Simulation summary

| compound | system | functional | remark | energy of reaction to the adsorbed products [eV] | reaction energy ΔE, products fully separated [eV] | by-product desorption energy [eV] |
|---|---|---|---|---|---|---|
| amorphous Si3N4 with 4.3 NH2 and 4.3 NH per nm² | reaction C3H8Cl2NSi* + H* → C3H9Cl2NSi at a full inhibitor layer of trichloro(propyl)silane (bound by Si(nPr)Cl3 + H* → SiC3H7Cl2* + HCl; 2.6 per nm²), 1.16 nm² cell | HSE06-D3(BJ)//r²SCAN+rVV10 | r2SCAN+rVV10 missed its lab check on layers' densities and losses; its edge-sharing tetrahedra may be unusually reactive; one patch of a glass that a learned potential made; other bonds change too; the slab has a lower form | 2.31 | 3.37 | 1.06 |